Calculated properties

r2SCAN gives a Sc dopant on an In site (ScIn) (site 2 of 2) in ordered In₀.₆Ga₀.₄N (space group No. 119) (1 of 15 replaced) a substitution energy of -3.5 eV.
SCAN+rVV10 gives a B dopant on a N site (BN) (next to 5 Sc and 1 Ti) in Sc₂TiN₃ (space group No. 139) (1 of 15 replaced) a substitution energy of 4.9 eV.
HSE06 gives a Si dopant on a Ge site (SiGe) (3-fold site) in La₂Pt₂Ge₃ (space group No. 11) (1 of 12 replaced) a substitution energy of 0.0 eV.
r2SCAN gives a Hf dopant on a Zr site (HfZr) in ScZrP₂ (space group No. 166) (1 of 7 replaced) a substitution energy of 0.2 eV.
LDA predicts that a Se dopant on a S site (SeS) in Ti₅S₄ (space group No. 87) (1 of 12 replaced) (remark: doubtful: it includes the strain energy of another functional's geometry) has a substitution energy of 0.9 eV.
r2SCAN+D3(BJ) predicts that a Se dopant on a Br site (SeBr) (next to 2 Lu) in a sheet of LuScS₂Br₂ (1 of 12 replaced) (remark: doubtful: it includes the strain energy of another functional's geometry) has a substitution energy of 2.7 eV.
PET-OMat-S (machine-learned potential) gives a P dopant on a Bi site (PBi) (site 2 of 2) in Pd₃Bi (space group No. 51) (1 of 8 replaced) a substitution energy of 0.4 eV.
MACE-MPA-0 (machine-learned potential) gives a Cl dopant on a C site (ClC) in TaMo₃C₂N₂ (space group No. 187) (1 of 8 replaced) a substitution energy of 1.5 eV.
PBEsol gives a Ni dopant on a Pd site (NiPd) (4-fold site) in Pd₂Si (dipalladium silicide) (space group No. 157) (1 of 18 replaced) a substitution energy of 0.3 eV.
rev-vdW-DF2 predicts that a Ru dopant on a Pd site (RuPd) in TiPdGe (space group No. 157) (1 of 9 replaced) (remark: doubtful: it includes the strain energy of another functional's geometry) has a substitution energy of 0.3 eV.
r2SCAN+rVV10 predicts that a Cu dopant on a Pd site (CuPd) in PdTeI (space group No. 131) (1 of 8 replaced) has a substitution energy of 0.9 eV.
HSE06 predicts that a Bi dopant on a Si site (BiSi) (4-fold site) in Sr₂Pd₄ZnSi₃ (space group No. 115) (1 of 12 replaced) has a substitution energy of -0.1 eV.
r2SCAN predicts that an In dopant on an Ag site (InAg) in FePd₉Ag₂ (space group No. 123) (1 of 4 replaced) has a substitution energy of -1.7 eV.
HSE06 predicts that an In dopant on an Al site (InAl) in LaYAl₂ (space group No. 123) (1 of 16 replaced) has a substitution energy of -0.2 eV.
r2SCAN gives Li substituting for Au (site 2 of 3) in La2Au4AgGa3 (space group C222) (1 in 12) a substitution energy of 0.3 eV.
PBEsol gives Zn substituting for Si in FeSi-type RuSi (space group P213) (1 in 16) a substitution energy of 1.6 eV.